Calculated properties

| Formula | Symmetry | System | Functional | Remark | Result |
|---|---|---|---|---|---|
| Ca6RuO8 | I4/mmm | neutral Ru-on-Ca antisite, 30-atom cell, from the pure elements | DFT-r2SCAN | doubtful: the reference from which the result counts may be unsound | E_form 5.8 eV |
| PtTe2 | C2/m | sheet, 2 layers | r2SCAN+D3(BJ) | - | cleavage energy Ecl 0.5 J/m2 |
| orthorhombic IrPTe | No. 61 | As incorporated on the P sublattice (As_P), 1 in 8 | DFT (LDA) | doubtful: it includes the strain energy of another functional's geometry | substitution energy 0.5 eV |
| orthorhombic Ta4Cr7Mo | No. 20 | middle pair | DFT-r2SCAN | - | density of electronic states g(E) within roughly 0.4 eV on either side of the Fermi level 0.955 states/eV per atom; energy change ΔE on forming the pair from isolated defects -0.052 eV |
| Mg6Pd2Cu | P-3m1 | Fe substituting for Cu, 1 in 4 | DFT-PBEsol | - | density of electronic states g(E) within roughly 0.4 eV on either side of the Fermi level 0.421 states/eV per atom; near-EF spin polarization -18.07 %; net spin magnetization integrated over the cell 2.188 μB; largest single-site spin moment (m_max) 2.381 μB |
| orthorhombic NaHCN2 | No. 57 | P incorporated on the N sublattice (P_N) (4-fold site), 12.5% P | DFT-HSE06 | - | theoretical widest band gap in the vicinity of the Fermi level 3.987 eV; theoretical highest occupied to lowest unoccupied eigenvalue gap 3.987 eV |
| tetragonal Ni5SnSe2 | No. 139 | 2D sheet, 1 layer | rVV10 | - | E_form -0.2 eV atom⁻¹ |
| InAl3As3Sb | Amm2 | neutral Al-on-As antisite (next to 3 Al and 1 In), 32-atom cell | DFT-HSE06 | - | theoretical widest band gap in the vicinity of the Fermi level 0.445 eV; theoretical highest occupied to lowest unoccupied eigenvalue gap 0.165 eV |